HgZn$_{4}$SeS$_{2}$Te$_{2}$ (space group R3m) by PET-OMAD-S (machine-learned potential) (remark: doubtful: the cell and its end members may not have kept one structure) => energy relative to the composition-weighted average of HgZn$_{4}$Se$_{3}$Te$_{2}$ and HgZn$_{4}$S$_{3}$Te$_{2}$ in their R3m forms 4.649 meV atom⁻¹
Hg$_{2}$Zn$_{8}$SeS$_{5}$Te$_{4}$ (space group R3m) by Stillinger-Weber (force field) (remark: doubtful: the cell and its end members may not have kept one structure) => energy relative to the composition-weighted average of HgZn$_{4}$Se$_{3}$Te$_{2}$ and HgZn$_{4}$S$_{3}$Te$_{2}$ in their R3m forms 3.677 meV atom⁻¹
HgZn$_{4}$Se$_{2}$STe$_{2}$ (space group R3m) by Stillinger-Weber (force field) (remark: doubtful: the cell and its end members may not have kept one structure) => energy relative to the composition-weighted average of HgZn$_{4}$Se$_{3}$Te$_{2}$ and HgZn$_{4}$S$_{3}$Te$_{2}$ in their R3m forms 5.461 meV atom⁻¹